## ordered Hf0.5Zr0.5 (P-6m2), +2% equibiaxial strain in (0001)
SevenNet-l3i5 (machine-learned potential) results
energy difference ΔE with respect to the unstrained lattice: 4.607 meV/atom
mean in-plane stress σ∥ (positive = tensile): 1.633 GPa

## ordered Hf0.5Zr0.5O2 (C2/m)
r²SCAN results
mass density: 6.327 g cm⁻³
average distance from each atom to its closest neighbor: 1.997 Å
cell parameter a: 13.19 Å
b lattice parameter: 3.965 Å
c: 7.012 Å
β (conventional cell): 107.2 °